Calculated properties

Calculations on the reaction TiF4* + AlH3* → AlH3F* + TiF3* on Al-terminated Al3Ti(110) with rev-vdW-DF2 yield a transition-state Ti–F bond length for the bond being broken of 3.00 Å, a forming F-Al bond distance at the TS of 2.30 Å, a modulus of the imaginary harmonic frequency of the transition structure on a rigid slab of 163 cm-1, a net Bader charge on the adsorbate in the activated complex of -3.21 e and a ZPE correction to E_a,fwd of -0.05 eV. With a collision-limit estimate on ωB97M-V//PBE0-D3(BJ), we obtain for the gas-phase reaction YCl2(NCO) → YCl2 + NCO (remark: not checked against measurements) a log10 of an upper bound on the high-pressure rate constant in s⁻¹ at 200 °C of -38.9, a log10 of an upper bound on the high-pressure rate constant in s⁻¹ at 300 °C of -28.9 and a log10 of an upper bound on the high-pressure rate constant in s⁻¹ at 400 °C of -21.9. With RPBE-D3//r²SCAN+rVV10, we obtain for SiF4 adsorbed at the fluorinated (0001) face of α-Al2O3, 15.3 bridging F per square nanometre (coverage 0.73 per nm², intact) (remark: not checked against measurements) an adsorption energy E_ads (negative = exothermic) of -0.21 eV. Calculations on a Pd interstitial in Al1 Pd1 (P2_13, cubic) with RPBE + dilute-defect thermodynamics (remark: not checked against measurements) yield an effective defect formation energy in the stoichiometric compound at low temperature of 3.22 eV. With r²SCAN+rVV10, we obtain for an M-phase (P21/c) ZrO2 (-111) film with 6 layers of metal ions and vacuum on both sides (bare, doped with 1 Ti for Zr per 44 Å² cell, dopants in the middle layers) (remark: not checked against measurements) a doping reaction energy (reactant: rutile TiO2, by-product: monoclinic ZrO2) of 0.394 eV per Ti and an absolute difference in vacuum-level step between the doped and undoped films of 0.08 eV. With r2SCAN, we obtain for an O atom (bonded to 1 In, 1 Ga and 2 Zn; 3.21 Å from the defect) at an O vacancy holding two H (charge 0; as two H on metals; the missing O was bonded to 1 In, 1 Ga and 2 Zn; nearest metals In at 1.9 Å, Zn at 2.4 Å, Zn at 2.4 Å, Ga at 2.7 Å and Zn at 3.4 Å) in amorphous In-Ga-Zn oxide (In:Ga:Zn = 1:1:2) (remark: not checked against measurements; a learned potential made the glass; includes a lasting rearrangement of the glass; with the core hole its sign may differ) a ΔE_B(O 1s, initial state) with respect to the pristine-film O average of 0.07 eV and an initial-state O 1s core-level binding energy shift relative to the same atom in the defect-free structure of -0.06 eV. Calculations on an interstitial N atom in paratellurite (tellurium dioxide) with r2SCAN (remark: the spin is unsure; a lower state may be missing; this charge state isn't settled) yield a N site-projected magnetic moment inside the PAW augmentation sphere, defect charge 0 of 0.38 Bohr magnetons. With PBE0-D3(BJ)//ωB97X-D3(BJ), we obtain for the gas-phase dissociative electron attachment e⁻ + TiCpMe3 → TiCpMe2 + CH3⁻ (remark: not checked against measurements) a 0 K thermochemical limit for the reaction of 2.36 eV. With r²SCAN+rVV10, we obtain for hexafluorobutadiene adsorbed on Si0.5Ge0.5(100)-(2×1), with one H on each dimer atom (coverage 0.82 per nm², intact) (remark: not checked against measurements; one random arrangement of the alloy; at best metastable, as a reacted form is lower in r2SCAN+rVV10) an adsorption energy E_ads (negative = exothermic) of -0.34 eV. Calculations on Au on Ga's site in InGaZnO4 (P2/m) (Ga and Zn ordered in rows, charge +1, spin 1/2, about Cs symmetry, nucleus: Zn with 4 O at 1.95 to 2.00 Å, 2.0 Å from the atom with the most spin, mean of 2 alike) with PBEsol on HSE06 geometries (remark: the sign means little, as η is near 1) yield a zinc-67 nuclear quadrupole coupling constant (NQCC) of 8.65 MHz. With RPBE//rev-vdW-DF2, we obtain for BH2OC(CF3)(CHC(CF3)(O)) on the (0001) surface of ruthenium (remark: the same calculation in rev-vdW-DF2 missed its lab check) an E_ads (negative if bound) of -0.84 eV and a formation energy relative to BH3(g), H2O(g), CH4(g), HF(g) and H2(g) of 9.20 eV. Calculations on perovskite-structured SrTiO3 ((110) film clamped to the lattice of SrMoO3, space group P1) with DD-PBE0 on r²SCAN+rVV10 geometries (remark: not checked against measurements; its symmetry isn't settled) yield a calculated VBM–CBM gap of 3.64 eV. Calculations on gaseous NbCl4(NEtMe) with PBE0-D3(BJ) yield a shortest Nb-Cl bond in the coordination sphere of the central atom of 2.303 Å, a max. Nb-Cl bond length (central atom to ligand) of 2.346 Å, a r(Nb-N) between the central atom and the ligand of 1.891 Å, an intrinsic atomic orbital (IAO) charge of the central Nb atom of 1.34 e and a Bader partial charge on the Nb centre of 2.45 e. With ωB97M-V//ωB97X-D3(BJ), we obtain for the gas-phase ion-pair formation e⁻ + WCl5(OH) → WCl5⁺ + OH⁻ + e⁻ (remark: not checked against measurements) a 0 K thermochemical limit for the reaction of 9.81 eV. With HSE06-D3(BJ)//r²SCAN+rVV10, we obtain for the reaction CH3* + H* → CH4(g) (recombinative desorption) at two bonded surface atoms (Al-CH3 and N-H) on otherwise clean GaN(10-10) surface (1.32 nm² cell) (remark: r2SCAN+rVV10 missed its lab check on barriers) a forward activation energy of 1.97 eV. With HSE06 on r²SCAN+rVV10 geometries, we obtain for Ni-substituted polar orthorhombic HfO2 with Ni on 3.12% of cation sites and 1.56% of the O sites vacant to compensate it (stress-free, one quasi-random Hf31NiO63 cell) (remark: not checked against measurements) a calculated VBM–CBM gap (counting any defect levels) of 4.59 eV. With r2SCAN, we obtain for a free-standing 3.1 nm thick (111) film of Cu (Fm-3m) (15 atomic layers, with 9 H atoms/nm² adsorbed in an ordered layer on the top face, 300 K, current along [10-1], by projection on atomic spheres) a relative contribution of atomic layer 6 from the top to the ballistic conductance of 6.7 %, a relative contribution of atomic layer 7 from the top to the ballistic conductance of 6.7 %, a relative contribution of atomic layer 8 from the top to the ballistic conductance of 6.7 %, a relative contribution of atomic layer 9 from the top to the ballistic conductance of 6.8 %, a relative contribution of atomic layer 10 from the top to the ballistic conductance of 6.6 % and a relative contribution of atomic layer 11 from the top to the ballistic conductance of 6.7 %. With r²SCAN+rVV10, we obtain for rutile-type TiO2 ((111) film strained 50% of the way to the lattice of SnO2, space group Cc, the ideal rutile cell's axes a ≤ b) (remark: not checked against measurements; the cell is polar, so this may be a frozen ferroelectric's response; undoped rutile TiO2 comes out much too soft) a formal-charge ionic polarization of 14.9 μC/cm2. With TASK on r²SCAN geometries, we obtain for the coherent twin boundary on (111) in AlAs (F-43m) (a rotation twin, under 3% compressive strain along the plane's normal, counting the work against that constant stress, repeated every 35 Å) (remark: not checked against measurements; a shift away from the gap comes only from the repetition) a calculated band-gap shrinkage of -0.052 eV, a valence band maximum relative to that of the perfect crystal of 0.000 eV and a conduction band offset relative to the perfect crystal (positive upward) of 0.052 eV. With transition-state theory with Eckart tunneling on PW6B95-D3(BJ)//ωB97X-D3(BJ), we obtain for the gas-phase reaction WF6 + Si(OCH3)(OSiH3)3 → W(CH3O)F5 + SiF(OSiH3)3 (second reactant: a molecular model of a methoxy group; surface modeled: silica) (remark: not checked against measurements; part of the path wasn't followed, so the barrier may be higher) a log10 k_HPL at 100 °C (k in cm³/molecule/s) of -23.6, a log10 k_HPL at 200 °C (k in cm³/molecule/s) of -22.2, a log10 k_HPL at 300 °C (k in cm³/molecule/s) of -21.2 and a log10 k_HPL at 400 °C (k in cm³/molecule/s) of -20.5. With PBEsol + Boltzmann transport with a constant mean free path, we obtain for Na1 O4 Pd3 (Pm-3n, cubic) (r2SCAN structure) (remark: not checked against measurements) a transverse orbital magnetoresistance ratio averaged over three axes for field times mean free path of 100 T nm of 1.4 %, a transverse orbital magnetoresistance ratio averaged over three axes for field times mean free path of 1000 T nm of 37 %, a longitudinal orbital MR (three-axis average, field × mean free path = 100 T nm) of 0.49 % and a longitudinal orbital MR (three-axis average, field × mean free path = 1000 T nm) of 5.4 %. With r2SCAN, we obtain for Zn substituting for Si in zircon-type hafnium silicate (remark: this charge state isn't settled) a QTAIM charge of the Zn atom with the defect in the 0 charge state of 1.51 e. With r2SCAN, we obtain for an O atom (neighbours Ga at 1.83 Å (which has 4 O), Ga at 1.85 Å (4 O), Zn at 1.99 Å (5 O); 2.86 Å from the defect) at an O vacancy holding one H (charge +1; as H on metal; the missing O was bonded to 1 In, 2 Ga and 1 Zn; nearest metals Zn at 1.9 Å, In at 2.0 Å, Ga at 2.4 Å, Ga at 2.9 Å and Ga at 3.2 Å) in amorphous In-Ga-Zn oxide (In:Ga:Zn = 1:2:1) (remark: not checked against measurements; a learned potential made the glass; includes a lasting rearrangement of the glass; without the cell's charged background, about 0.2 eV higher per unit of positive charge; with the core hole its sign may differ) a ΔE_B(O 1s, initial state) with respect to the pristine-film O average of 0.39 eV and an initial-state O 1s core-level binding energy shift relative to the same atom in the defect-free structure of 0.30 eV. With HSE06 on r²SCAN geometries, we obtain for Se-doped GaAs (F-43m, 6.9×10²⁰ cm⁻³, 3.12% of As sites substituted) (periodic array of neutral dopants, at the undoped r2SCAN lattice, no spin-orbit coupling) (remark: not checked against measurements) a Fermi level relative to the conduction band minimum in the rigid-band model of the undoped host with the same number of electrons of 0.740 eV and a D(E_F) for rigid bands of the pure host at matched electron density of 4.4e+21 per eV per cm³. Calculations on gaseous TiF(NMe2) (name: (dimethylamido)fluorotitanium) with ωB97M-V//ωB97X-D3(BJ) yield a Ti 4s weight in the excess-electron MO of the relaxed anion of 61 %, a Ti 3d weight in the excess-electron MO of the relaxed anion of 25 %, an added-electron orbital character not attributable to occupied free-atom shells (geometry-optimized anion) of 12 % and an rms radius of the added electron's orbital at the anion equilibrium geometry of 2.5 Å. With HSE06 on r²SCAN geometries, we obtain for an O atom (bonded to 2 In and 2 Zn at 2.05 to 2.23 Å) in amorphous In-Ga-Zn oxide (In:Ga:Zn = 2:1:1) (defect-free, quenched sample 1) (remark: such values missed their lab check; a learned potential made the glass) a C_Q(¹⁷O) of -2.52 MHz. With DD-PBE0 on HSE06 geometries, we obtain for Cl substituting for C in 4H-silicon carbide (4H polytype, charge 0, spin 1/2, on the hexagonal site of C, about Cs symmetry, nucleus: Si with 3 C at 1.83 Å, 1 Cl at 2.51 Å and 3 Si at 2.63 to 2.64 Å, with the most spin) (remark: the isotropic part lacks core polarization) a ²⁹Si Fermi contact term of -139 MHz and an anisotropic ²⁹Si hyperfine constant b (A∥ = a + 2b) of -45.4 MHz. Calculations on CH3CH2C(O)CCCHCHCH* → CH3CH2C(O)CCCHCHC* + H* on Mo(321) with harmonic transition-state theory on optB88-vdW//rev-vdW-DF2 (remark: the same calculation in rev-vdW-DF2 missed its lab check on barriers) yield a log₁₀ of the forward rate constant k_f (s⁻¹) at 200 °C of 7.0, a log₁₀ of the forward rate constant k_f (s⁻¹) at 300 °C of 8.1, a log₁₀ of the forward rate constant k_f (s⁻¹) at 400 °C of 8.8 and a base-10 logarithm of the per-site reverse rate constant in s⁻¹ at 300 °C and unit coverages of 2.4. With r²SCAN+rVV10, we obtain for a lone Ir adatom on W(110) with 0.5 ML of O preadsorbed at threefold hollows in a (2×1) pattern (including any reaction with the surface) (remark: this method missed its lab check; it reacts with the surface, and a lower structure may well be missing) an adatom adsorption energy vs. free atom, sign chosen so that positive means bound of 6.21 eV. Calculations on gas-phase fragmentation of the CS⁻ anion to C⁻ and atomic S with ωB97M-V//ωB97X-D3(BJ) (remark: not checked against measurements) yield an E_diss at 0 K of 6.10 eV. Calculations on an O atom (of a hydroxyl; neighbours Ga at 1.86 Å (which has 4 O), In at 2.14 Å (5 O); H at 1.038 Å; 1.04 Å from the defect) at interstitial H (charge +1; as a hydroxyl; nearest metals Ga at 2.4 Å, In at 2.7 Å, Ga at 2.8 Å, In at 2.9 Å and In at 3.1 Å) in In-Ga-O in the amorphous phase (In:Ga at. ratio 1:1) (1 eV broadening, energy scale calibrated to ZnO's measured peak) with r²SCAN with a full core hole (remark: not checked against measurements; a learned potential made the glass; includes a lasting rearrangement of the glass) yield a maximum cross-section σ_max of the 1st of 4 O K-edge absorption peaks of 0.65 Mb, a σ_abs at O K-edge peak 2 of 4 of 0.86 Mb, an O K-edge NEXAFS cross section at the 3rd of 4 maxima of 1.51 Mb and a maximum cross-section of the 4th of 4 peaks in the O K-edge absorption spectrum of 0.57 Mb. Calculations on gaseous IrI4 (name: iridium tetraiodide) with B2GP-PLYP-D3(BJ)//ωB97X-D3(BJ) (remark: not checked against measurements; a ground state's spin is unsure; probably a little low, as the bonds to iodine come out too short) yield an anion vertical detachment energy of 3.90 eV.